Simulation summary

1. ordered Ga0.5Al0.5As0.5Sb0.5 [R3m, no. 160]: DFT (PBE) formation energy per atom -0.24 eV/atom
2. BaMnSb2 [I4/mmm]: DFT (r2SCAN) (remark: doubtful: it includes the strain energy of another functional's geometry) formation energy per atom -0.80 eV/atom
3. Na4SrS2F2 [P4/mmm, no. 123]: r2SCAN+D3(BJ) (remark: doubtful: it includes the strain energy of another functional's geometry) formation energy per atom -2.04 eV/atom
4. SrZnAsI [Pmm2, no. 25]: DFT (PBE) (remark: doubtful: it includes the strain energy of another functional's geometry) formation energy per atom -0.75 eV/atom
5. Cs3PtF5 [P4/mbm, no. 127]: DFT (r2SCAN) formation energy per atom -2.45 eV/atom
6. PbCdS2 [P-6m2, no. 187]: vdW-DF-C09 (remark: doubtful: it includes the strain energy of another functional's geometry) formation energy per atom -0.38 eV/atom
7. MoTi2Se6 [C2/m, no. 12]: rVV10 formation energy per atom -0.83 eV/atom
8. MgSiN2 [R3m, no. 160]: PBE+D3 formation energy per atom -0.88 eV/atom
9. ZrW3Si8 [Cm, no. 8]: RPBE (remark: doubtful: it includes the strain energy of another functional's geometry) formation energy per atom -0.06 eV/atom
10. Zr2TiTaSi4 [Pmm2, no. 25]: PET-OMat-S (machine-learned potential) formation energy per atom -0.48 eV/atom
11. ordered Sn0.125Si0.875C [P3m1, no. 156]: PET-OMat-S+D3(BJ) (machine-learned potential) formation energy per atom -0.10 eV/atom
12. Zr10NiSnAs4 [I422, no. 97]: DFT (PBE) formation energy per atom -0.76 eV/atom